According to DFT-PBEsol, tetragonal zinc nickel phosphide ZnNiP [I4/mmm] (constrained to the MgNiP lattice) has a ρ0 × λ (∥ c) of 19.70 10⁻¹⁶ Ω m². According to DFT-PBEsol, monoclinic Cd2Pb4S3Se3 [C2/m] has a hole effective mass (harmonic mean over directions) of 0.202 m_0. At the DFT-HSE06 level, YAlO3 [Pnma] (+2.4% uniaxial strain along [100]) shows a computed Eg of 7.35 eV. At the SevenNet-l3i5 (machine-learned potential) level, WMoRu [P4/nmm] shows an atomic volume of 15.4 Å3/atom.